r2SCAN ΔSCF on r2SCAN+rVV10 geometries run on bare m-HfO2(001) surface, surface O atom (bonded to Hf, and to O of the adsorbate; 0.3 Å above the adsorbate-free surface's top heavy atom) beside intact adsorbed O3, coverage 0.95 per nm² (remark: its lab check passed, but had no case like this; the surface is metastable, as it has a lower form; at best metastable, as a reacted form is lower; a bond of the surface opens; less sure, as electrons probably drifted into a level that the hole pulls down) finished: O 1s BE (vs. E_vac of the adsorbate-free surface, one-point calibration to experiment) = 537.31 eV, O 1s relative binding energy (substrate line set to zero) = 1.27 eV, O 1s final-state shift vs. the substrate line = 0.16 eV